Compound  Case  Method  Remark  Result
Ga-Zn-O in the amorphous phase (Ga:Zn at. ratio 2:1)  O atom (bonded to 2 Ga and 1 Zn; 3.51 Å from the defect) at an O vacancy (charge +2; the missing O was bonded to 3 Ga; nearest metals Ga at 2.5 Å, Ga at 3.3 Å, Zn at 3.3 Å, Zn at 3.4 Å and Ga at 3.5 Å)  HSE06 on r2SCAN geometries  such values missed their lab check; a learned potential made the glass; includes a lasting rearrangement of the glass  oxygen-17 quadrupolar coupling C_Q 6.22 MHz
amorphous Ga2O3  O atom (bonded to 3 Ga; 3.26 Å from the defect) at interstitial H (charge -1; as a hydroxyl; nearest metals Ga at 2.4 Å, Ga at 2.5 Å, Ga at 2.7 Å, Ga at 3.3 Å and Ga at 3.3 Å)  LAK on r2SCAN geometries  such values missed their lab check; a learned potential made the glass; metals trap two of the electrons; includes a lasting rearrangement of the glass  oxygen-17 quadrupolar coupling C_Q 5.50 MHz
amorphous In-Zn oxide (In:Zn = 1:1)  O atom (bonded to 1 In and 3 Zn; 2.76 Å from the defect) at an O vacancy holding two H (charge +2; as one H on metal and a hydroxyl; the missing O was bonded to 3 In; nearest metals In at 1.9 Å, In at 2.3 Å, In at 2.7 Å, Zn at 3.3 Å and Zn at 3.4 Å)  HSE06 on r2SCAN geometries  such values missed their lab check; a learned potential made the glass; includes a lasting rearrangement of the glass  oxygen-17 quadrupolar coupling C_Q 1.26 MHz
In-Ga-O in the amorphous phase (In:Ga at. ratio 1:5)  O atom (bonded to 3 Ga; 3.78 Å from the defect) at interstitial H (charge +1; as a hydroxyl; nearest metals Ga at 2.4 Å, Ga at 2.5 Å, Ga at 2.6 Å, Ga at 3.0 Å and Ga at 3.4 Å)  LAK on r2SCAN geometries  such values missed their lab check; a learned potential made the glass  oxygen-17 quadrupolar coupling C_Q 4.58 MHz
In-Zn-O in the amorphous phase (In:Zn at. ratio 1:3)  O atom (bonded to 2 In and 2 Zn at 1.95 to 2.27 Å), quenched sample no. 6, free of defects  LAK on r2SCAN geometries  such values missed their lab check; a learned potential made the glass  oxygen-17 quadrupolar coupling C_Q 2.45 MHz
amorphous In-Ga oxide (In:Ga = 1:2)  O atom (bonded to 3 In; 3.33 Å from the defect) at interstitial H (charge -1; as a hydroxyl; nearest metals Ga at 2.4 Å, Ga at 2.5 Å, Ga at 2.5 Å, In at 2.9 Å and Ga at 3.2 Å)  r²SCAN  such values missed their lab check; a learned potential made the glass; metals trap two of the electrons, and in HSE06 such forms are almost never as stable as charge +1  oxygen-17 quadrupolar coupling C_Q 5.90 MHz; EFG asymmetry parameter η 0.55
a-In–Ga–Zn–O with cation ratio In:Ga:Zn = 1:1:4  O atom (bonded to 1 In and 3 Zn; 3.26 Å from the defect) at an O vacancy holding one H (charge +1; as H on metal; the missing O was bonded to 1 Ga and 2 Zn; nearest metals Ga at 1.8 Å, Zn at 2.1 Å, Zn at 2.8 Å, Zn at 3.2 Å and Zn at 3.3 Å)  LAK on r2SCAN geometries  such values missed their lab check; a learned potential made the glass  oxygen-17 quadrupolar coupling C_Q 3.39 MHz
amorphous In-Ga-Zn oxide (In:Ga:Zn = 2:3:1)  O atom (bonded to 1 In, 1 Ga and 1 Zn; 3.73 Å from the defect) at an O vacancy holding one H (charge -1; as H on metal; the missing O was bonded to 2 In, 1 Ga and 1 Zn; nearest metals In at 1.7 Å, Zn at 2.2 Å, Ga at 2.3 Å, In at 3.1 Å and Ga at 3.4 Å)  HSE06 on r2SCAN geometries  such values missed their lab check; a learned potential made the glass; it may ionize in a larger cell; metals trap two of the electrons, and in HSE06 such forms are almost never as stable as charge +1  oxygen-17 quadrupolar coupling C_Q 3.32 MHz
a-In–Ga–Zn–O with cation ratio In:Ga:Zn = 2:1:2  O atom (bonded to 2 In, 1 Ga and 1 Zn; 3.25 Å from the defect) at an O vacancy holding two H (charge +2; as one H on metal and a hydroxyl; the missing O was bonded to 3 In and 1 Zn; nearest metals Zn at 1.9 Å, In at 2.1 Å, In at 2.2 Å, Ga at 3.7 Å and In at 3.8 Å)  r²SCAN  such values missed their lab check; a learned potential made the glass; the sign means little, as η is near 1  oxygen-17 quadrupolar coupling C_Q -2.78 MHz; EFG asymmetry parameter η 0.92
In-Zn-O in the amorphous phase (In:Zn at. ratio 2:1)  O atom (bonded to 3 In and 1 Zn at 1.98 to 2.34 Å), quenched sample no. 3, free of defects  LAK on r2SCAN geometries  such values missed their lab check; a learned potential made the glass  oxygen-17 quadrupolar coupling C_Q -1.76 MHz
a-In–Ga–Zn–O with cation ratio In:Ga:Zn = 2:1:3  O atom (bonded to 3 In and 1 Zn at 2.04 to 2.33 Å), quenched sample no. 5, free of defects  r2SCAN with semicore states  such values missed their lab check; a learned potential made the glass  oxygen-17 quadrupolar coupling C_Q -3.77 MHz
a-In–Ga–Zn–O with cation ratio In:Ga:Zn = 1:4:1  O atom (bonded to 1 In and 2 Ga; 2.84 Å from the defect) at an O vacancy (charge +2; the missing O was bonded to 1 In and 2 Ga; nearest metals In at 1.8 Å, Ga at 2.2 Å, Ga at 2.5 Å, In at 3.2 Å and Ga at 3.5 Å)  r²SCAN  such values missed their lab check; a learned potential made the glass; includes a lasting rearrangement of the glass  oxygen-17 quadrupolar coupling C_Q 5.36 MHz; EFG asymmetry parameter η 0.75
amorphous InGaZnO4  O atom (neighbours In at 2.06 Å (which has 4 O), In at 2.07 Å (4 O), In at 2.17 Å (6 O); 2.48 Å from the defect) at an O vacancy (charge +2; the missing O was bonded to 3 In; nearest metals In at 2.1 Å, In at 2.2 Å, In at 2.4 Å, Ga at 3.2 Å and In at 3.3 Å)  LAK on r2SCAN geometries  such values missed their lab check; a learned potential made the glass  oxygen-17 quadrupolar coupling C_Q 6.43 MHz; EFG asymmetry parameter η 0.23
In-Zn-O in the amorphous phase (In:Zn at. ratio 5:1)  O atom (bonded to 3 In and 1 Zn at 2.00 to 2.43 Å), quenched sample no. 4, free of defects  LAK on r2SCAN geometries  such values missed their lab check; a learned potential made the glass  oxygen-17 quadrupolar coupling C_Q 5.16 MHz
In-Zn-O in the amorphous phase (In:Zn at. ratio 1:2)  O atom (bonded to 2 In and 2 Zn; 3.02 Å from the defect) at an O vacancy (charge +2; the missing O was bonded to 3 In and 1 Zn; nearest metals In at 2.2 Å, Zn at 2.2 Å, In at 2.5 Å, In at 2.5 Å and Zn at 3.2 Å)  LAK on r2SCAN geometries  such values missed their lab check; a learned potential made the glass; includes a lasting rearrangement of the glass  oxygen-17 quadrupolar coupling C_Q -3.77 MHz
amorphous Ga-Zn oxide (Ga:Zn = 1:5)  O atom (bonded to 1 Ga and 2 Zn at 1.87 to 2.00 Å), defect-free, quenched sample 5  LAK on r2SCAN geometries  such values missed their lab check; a learned potential made the glass  oxygen-17 quadrupolar coupling C_Q 4.82 MHz
In-Ga-O in the amorphous phase (In:Ga at. ratio 2:1)  O atom (neighbours Ga at 1.88 Å (which has 4 O), In at 2.22 Å (5 O), In at 2.26 Å (5 O); 3.93 Å from the defect) at an O vacancy holding one H (charge +1; as H on metal; the missing O was bonded to 4 In; nearest metals In at 2.0 Å, In at 2.3 Å, In at 2.4 Å, In at 2.5 Å and In at 3.3 Å)  HSE06 on r2SCAN geometries  such values missed their lab check; a learned potential made the glass; includes a lasting rearrangement of the glass  oxygen-17 quadrupolar coupling C_Q 5.08 MHz; EFG asymmetry parameter η 0.52
amorphous In-Ga-Zn oxide (In:Ga:Zn = 4:1:1)  O atom (neighbours In at 2.09 Å (which has 4 O), In at 2.14 Å (5 O), In at 2.19 Å (5 O), In at 2.29 Å (6 O); 2.28 Å from the defect) at an O vacancy (charge +2; the missing O was bonded to 4 In; nearest metals In at 2.2 Å, In at 2.4 Å, In at 2.5 Å, In at 2.7 Å and In at 3.6 Å)  r²SCAN  such values missed their lab check; a learned potential made the glass; the sign means little, as η is near 1  oxygen-17 quadrupolar coupling C_Q 2.09 MHz; EFG asymmetry parameter η 0.97
Ga-Zn-O in the amorphous phase (Ga:Zn at. ratio 5:1)  O atom (bonded to 3 Ga; 3.50 Å from the defect) at an O vacancy (charge +2; the missing O was bonded to 3 Ga; nearest metals Ga at 2.2 Å, Ga at 2.5 Å, Ga at 2.6 Å, Ga at 3.1 Å and Zn at 3.1 Å)  LAK on r2SCAN geometries  such values missed their lab check; a learned potential made the glass  oxygen-17 quadrupolar coupling C_Q 4.60 MHz
amorphous In-Ga-Zn oxide (In:Ga:Zn = 3:1:1)  O atom (bonded to 1 In and 2 Ga at 1.81 to 2.11 Å), defect-free, quenched sample 6  LAK on r2SCAN geometries  such values missed their lab check; a learned potential made the glass  oxygen-17 quadrupolar coupling C_Q 5.05 MHz
a-In–Ga–Zn–O with cation ratio In:Ga:Zn = 1:3:6  O atom (bonded to 1 Ga and 2 Zn at 1.83 to 1.96 Å), quenched sample no. 5, free of defects  LAK on r2SCAN geometries  such values missed their lab check; a learned potential made the glass  oxygen-17 quadrupolar coupling C_Q -3.93 MHz
Ga-Zn-O in the amorphous phase (Ga:Zn at. ratio 1:1)  O atom (bonded to 2 Ga and 1 Zn; 3.60 Å from the defect) at interstitial H (charge -1; as a hydroxyl; nearest metals Zn at 2.4 Å, Zn at 2.5 Å, Ga at 2.6 Å, Ga at 2.8 Å and Zn at 3.0 Å)  HSE06 on r2SCAN geometries  such values missed their lab check; a learned potential made the glass; metals trap two of the electrons; includes a lasting rearrangement of the glass  oxygen-17 quadrupolar coupling C_Q -4.42 MHz
In-Ga-O in the amorphous phase (In:Ga at. ratio 1:1)  O atom (bonded to 1 In and 2 Ga; 2.36 Å from the defect) at an O vacancy (charge +2; the missing O was bonded to 1 In and 2 Ga; nearest metals Ga at 1.9 Å, Ga at 2.1 Å, In at 2.4 Å, In at 3.4 Å and In at 3.6 Å)  r²SCAN  such values missed their lab check; a learned potential made the glass  oxygen-17 quadrupolar coupling C_Q 6.02 MHz; EFG asymmetry parameter η 0.45
amorphous In2O3  O atom (bonded to 4 In; 3.68 Å from the defect) at interstitial H (charge -1; as a hydroxyl; nearest metals In at 2.6 Å, In at 2.7 Å, In at 2.7 Å, In at 2.7 Å and In at 2.9 Å)  HSE06 on r2SCAN geometries  such values missed their lab check; a learned potential made the glass; it may ionize in a larger cell; metals trap two of the electrons, and in HSE06 such forms are almost never as stable as charge +1; the sign means little, as η is near 1  oxygen-17 quadrupolar coupling C_Q -2.52 MHz